First-principles data

TiPt8, (100) film, about 8 Å thick, with Pd for the outermost Pt by DFT-LDA => DOS near E$_{F}$ (about ±0.2 eV) 1.120 states/eV per atom
hcp Co (0001) in P6$_{3}$/mmc, 6.0 Å thick film by DFT (PBEsol) => DOS near E$_{F}$ (about ±0.2 eV) 1.174 states/eV per atom, spin polarisation near the Fermi level -74.03 %, maximum spin magnetic moment on a single atom 1.652 Bohr magnetons, orbital moment of the most magnetic element 0.076 Bohr magnetons
AlPtCa in P4/nmm by MS0 => DOS near E$_{F}$ (about ±0.2 eV) 0.493 states/eV per atom
Ca2AlF8, (100) film, about 13 Å thick (on the ordered crystal's own axes), with Mg for the outermost Ca by SG4 => DOS near E$_{F}$ (about ±0.2 eV) 1.150 states/eV per atom
InCuAgHf in F-43m by r2SCAN meta-GGA => DOS near E$_{F}$ (about ±0.2 eV) 0.322 states/eV per atom, mean Fermi velocity ⟨v$_{F}$⟩ 7.552 10⁵ m/s
LaMg$_{2}$As$_{2}$, (10-11)-oriented film, roughly 10 angstroms thick, using the ordered phase's crystallographic axes, outermost arsenic atoms replaced by bismuth by DFT (PBEsol) => DOS near E$_{F}$ (about ±0.2 eV) 0.556 states/eV per atom
Nb$_{2}$CSi (11-20) in P6$_{3}$/mmc, 6.4 Å thick film by rev-vdW-DF2 => DOS near E$_{F}$ (about ±0.2 eV) 0.513 states/eV per atom
ZnCuRhHf in F-43m by r2SCAN+SOC => DOS near E$_{F}$ (about ±0.2 eV) 0.605 states/eV per atom, mean Fermi velocity ⟨v$_{F}$⟩ 4.844 10⁵ m/s
AuNiTaTi (110) in P4mm, 6.7 Å thick film by HSE06 hybrid DFT => DOS near E$_{F}$ (about ±0.2 eV) 0.509 states/eV per atom
Pt$_{2}$ScSi in Cmcm by DFT (PBEsol) => DOS near E$_{F}$ (about ±0.2 eV) 0.282 states/eV per atom
CuAu (110) in Pm-3m, 4.3 Å thick film by HSE06 hybrid DFT (remark: doubtful) => DOS near E$_{F}$ (about ±0.2 eV) 0.220 states/eV per atom
NbTa$_{2}$Ge$_{2}$ (100) in P4/mbm, 6.8 Å thick film by WC => DOS near E$_{F}$ (about ±0.2 eV) 0.927 states/eV per atom
Mn$_{4}$MoV$_{5}$ (110) in P4/mmm, 8.1 Å thick film by r2SCAN+rVV10 => DOS near E$_{F}$ (about ±0.2 eV) 0.863 states/eV per atom
Mo$_{2}$V$_{6}$Nb (001) in C2/m, 8.7 Å thick film by HISS => DOS near E$_{F}$ (about ±0.2 eV) 0.828 states/eV per atom
Pt$_{3}$Mg$_{5}$ (101) in I4/mcm, 11.7 Å thick film by rMS-RPBEl (remark: doubtful) => DOS near E$_{F}$ (about ±0.2 eV) 0.425 states/eV per atom
Zn$_{6}$Pt$_{3}$Sr$_{2}$ (10-10) in P-62m, 13.3 Å thick film by r2SCAN meta-GGA => DOS near E$_{F}$ (about ±0.2 eV) 0.399 states/eV per atom